Calculated properties

| compound | system | theory | remark | free energy of the product complex with respect to the isolated reactants at 25 °C [kJ/mol] |
|---|---|---|---|---|
| aqueous Ge(OH)3-OGe(OH)3 + H3PO4 reaction (Ge–O cleavage, GeO2 cluster model) | 1 M etchant, 3 more waters treated explicitly, associative channel | ωB97M-V/SMD//B3LYP-D4 | this method missed its lab check | 10.2 |